cubic Al (Fm-3m, No. 225), P(i) diffusion by DFT-r2SCAN (remark: not checked against measurements; the barrier differs much at the rougher settings that chose the path) => activation barrier for 3D migration neglecting zero-point vibrational energy 0.22 eV, ZPE-corrected migration barrier for 3D diffusion 0.21 eV
amorphous Ga-Zn-O with Ga:Zn = 1:1, O atom (bonded to 2 Ga and 2 Zn; to 2 Ga and 1 Zn without the defect; 3.46 Å from the defect) at an O vacancy holding one H (charge -1; as H on metal; the missing O was bonded to 2 Ga and 1 Zn; nearest metals Zn at 1.7 Å, Ga at 1.7 Å, Ga at 2.1 Å, Zn at 3.4 Å and Ga at 3.5 Å) by HSE06 on r²SCAN geometries (remark: such values missed their lab check; a learned potential made the glass; metals trap two of the electrons; the sign means little, as η is near 1) => C_Q(¹⁷O) -2.68 MHz